RuIrNiCu [Pmm2, orthorhombic]
functional: DFT-PBE
remark: without LO-TO splitting
highest-frequency Γ mode without LO–TO splitting: 239 1/cm

Ru4Pb4O13 [I-4m2], neutral O vacancy (site 1 of 3), 42-atom cell
functional: DFT-r2SCAN
density of electronic states g(E) within roughly 0.4 eV on either side of the Fermi level: 0.530 states/eV per atom

Hf2RuNi(110) [P4/mmm, tetragonal], d_slab = 4.5 Å
functional: DFT-PBEsol
work function Φ: 3.97 eV

Sn3Si [P3m1]
functional: DFT-PBEsol
remark: doubtful: it includes the strain energy of another functional's geometry
alloy formation energy referenced to the P63/mmc phases of silicon and tin: 110.7 meV atom⁻¹